* orthorhombic Na<sub>3</sub>Li<sub>3</sub>TePo<sub>2</sub> (Imm2, #44): r²SCAN lowest optical phonon frequency at Γ (imaginary shown as negative) 43.82 cm^-1, average ε<sub>∞</sub> 4.606, n<sub>∞</sub> (orientational average) 2.146
* rhombohedral BaLa<sub>2</sub>SnO<sub>6</sub> (R3, #146), on the lattice of SrLa2SnO6: HSE06 (remark: without LO-TO splitting) highest optical phonon frequency at Γ 622 cm^-1
* monoclinic Na<sub>4</sub>AuIBrCl (P2/m, #10): PBEsol average electron effective mass 0.32 m₀
* orthorhombic SnHg<sub>3</sub>Se<sub>2</sub>Te<sub>2</sub> (Fmm2, #42): HSE06 calculated electronic band gap 0.0 eV
* tetragonal CaCuTeF (P4/nmm, #129), +1.5% biaxial strain in the (001) plane: HSE06 mean atomic volume 19 Å^3/atom
* Pd3PtNi4Ge2Si2 (I4mm): r2SCAN+rVV10 enthalpy of formation -0.6 eV atom⁻¹
* Ba3GaO4F (I4/mcm): vdW-DF3-opt2 calculated electronic band gap 4.1 eV
* orthorhombic Hf<sub>3</sub>TiC<sub>2</sub>N<sub>2</sub> (Cmmm, #65): PBEsol+DMFT largest paramagnetic-state d-shell local moment at long times 0.118 μB, max. instantaneous d moment 1.486 μB, m*/m<sub>band</sub> 1.104
* ScCuRhSi2 (I-4m2): rSCAN mean atomic volume 15 Å^3/atom
* CuAl (Pm-3m), +2.4% biaxial strain in the (001) plane, other dimensions held: HISS calculated electronic band gap 0.0 eV; vs lab value: unstrained CuAl (C2/m): band gap = 0 eV (metallic, no gap)
* rhombohedral Ti<sub>2</sub>SnC (R3m, #160), on the lattice of Ti2GaC: HSE12s electronic density of states near the Fermi level (within about 0.2 eV) 0.298 states/eV per atom, avg. Fermi velocity v<sub>F</sub> 6.538 10⁵ m/s
* TiIr2In (I4/mmm): r²SCAN (remark: doubtful) direction-averaged Drude plasma frequency 5.005 eV, bare in-plane plasma frequency ω<sub>p</sub>,ab 2.300 eV, orientation-averaged ρλ product 15.01 10⁻¹⁶ Ω m², (ρλ)_ab 65.14 10⁻¹⁶ Ω m²
* tetragonal NaLiSrSiO<sub>4</sub> (I-4, #82), -3% biaxial strain in the (001) plane: PBEsol calculated electronic band gap 4.7 eV
* monoclinic SrCaGe<sub>2</sub>Se<sub>4</sub> (P2/m, #10), +2.4% biaxial strain in the (001) plane: optB88-vdW calculated lowest direct bandgap 1.252 eV
* tetragonal BaCuAlSi<sub>2</sub> (I-4m2, #119), +1.6% uniaxial strain along [001]: SevenNet-l3i5 (machine-learned potential) mean atomic volume 20 Å^3/atom
* Sc2Co3Ga (R-3m), +1% uniaxial strain along [1-100]: r²SCAN electronic density of states near the Fermi level (within about 0.2 eV) 1.118 states/eV per atom, energy difference ΔE with respect to the unstrained lattice 0.791 meV/atom, uniaxial stress σ (positive in tension) 1.838 GPa
* triclinic CuAgAl<sub>2</sub>C<sub>2</sub>O<sub>2</sub>Cl<sub>8</sub> (P1, #1): HSE06+D3(BJ) calculated lowest direct bandgap 5.469 eV
* orthorhombic ordered Ta<sub>0.25</sub>Nb<sub>0.75</sub>Mo (Pmmm, #47), +1.6% uniaxial strain along [010], other dimensions held: HSE06 electronic density of states near the Fermi level (within about 0.2 eV) 0.566 states/eV per atom, energy difference ΔE with respect to the unstrained lattice 3.701 meV/atom, uniaxial stress σ (positive in tension) 4.739 GPa
* MgCd4O5 (I4/m), +1% biaxial strain in the (100) plane: HSE06 calculated electronic band gap 1.3 eV
* MgAg3 (I4/mmm): r²SCAN electronic density of states near the Fermi level (within about 0.2 eV) 0.272 states/eV per atom, avg. Fermi velocity v<sub>F</sub> 13.62 10⁵ m/s, direction-averaged Drude plasma frequency 8.818 eV, bare in-plane plasma frequency ω<sub>p</sub>,ab 8.731 eV, c-axis Drude plasma frequency 8.991 eV, orientation-averaged ρλ product 8.808 10⁻¹⁶ Ω m²
* monoclinic ordered Sn<sub>0.125</sub>Si<sub>0.875</sub> (Cm, #8), +1.6% biaxial strain in the (001) plane, other dimensions held: optB86b-vdW calculated lowest direct bandgap 0.599 eV
* rhombohedral ordered Hg<sub>0.75</sub>Zn<sub>0.25</sub>Se (R3m, #160), +2% biaxial strain in the (11-20) plane, other dimensions held: r²SCAN lowest optical phonon frequency at Γ (imaginary shown as negative) 20.51 cm^-1
* orthorhombic ordered AlP<sub>0.6</sub>As<sub>0.4</sub> (Imm2, #44): PBEsol calculated electronic band gap 1.3 eV
* tetragonal BaHgAsH (P4/nmm, #129): LDA electronic density of states near the Fermi level (within about 0.2 eV) 0.118 states/eV per atom